According to GGA-PBEsol, chalcopyrite ZnGeP2 has an E_f of -0.21 eV/atom. In experiments on it, the formation enthalpy is -96.7 kJ/mol. According to GGA-PBEsol, a (100) slab of silver tin telluride (Ag2SnTe3) (Cmc21, No. 36) (6.7 Å thin film) has an electron affinity of 4.45 eV. According to HSE, the (10-10) surface of Pb2SnS2Te (P-3m1) (3.7 Å film) (remark: doubtful: the cell's symmetry or starting geometry may have kept it from a lower structure) has a theoretical band-gap energy of 0.67 eV. At the r²SCAN level, an Au_{Ta}^0 center in Ta-Pd-Au compound Ta2Pd9Au (P4/mmm, No. 123) (supercell of 24 atoms) shows an average outward displacement of the defect's nearest neighbors of 0.037 Å and a largest host-atom relaxation distance of 0.100 Å. According to PET-MAD-S 1.6 (machine-learned potential), Zn3Se2S (I-4m2, No. 119) has a mean atomic volume of 21.6 Å³/atom. According to GGA-PBEsol, Pt2PdTi3Ge2Si (Amm2, No. 38) (remark: doubtful: the average over energy may be far from the value at the Fermi level itself, and can even change the other way) has an electronic density of states near the Fermi level (within about 0.4 eV) of 0.649 states/eV per atom. According to PBEsol+DMFT, an ultrathin sheet of titanium vanadium selenide (Ti2VSe6) (C2/m, No. 12) (thickness of 2 layers) has a largest persistent d-electron local moment in the paramagnet of 1.086 Bohr magnetons, a highest instantaneous on-site magnetic moment of the d electrons of 2.031 Bohr magnetons and a QP mass enhancement of 1.789. At the r²SCAN level, a (10-11) slab of barium silicide (BaSi2) (P6/mmm, No. 191) (17.3 Å thin film) shows a mean nearest-neighbour distance of 2.705 Å, a distance between the top and bottom atomic planes of the slab of 15.53 Å and a minimum nearest-neighbour distance of 2.364 Å. According to GGA-PBEsol, a neutral Rh-on-Ge antisite in RhAl6Ge2 (P31m) (54-atom cell) has an electronic density of states near the Fermi level (within about 0.4 eV) of 0.266 states/eV per atom. According to PET-OMAD-S (machine-learned potential), titanium indium bismuth nitride (Ti4InBiN2) (P-6m2, No. 187) has a bulk modulus of 130 GPa. According to revTPSS, an ordered In0.2Al0.8Sb(100) slab (I-4m2, No. 119) (8.8 Å thin film) has an electron affinity of 4.09 eV. At the HSE level, a S_{i}^0 center in Cd6S5Se (R3, No. 146) (24 atoms per supercell, pure elements as reference) shows a formation enthalpy of 1.43 eV.